ordered Ge<sub>1.5</sub>Si<sub>1.5</sub>N<sub>4</sub> in Pm, -1.5% biaxial strain in the (100) plane | DFT (PBE) | cell volume per atom 11 A^3/atom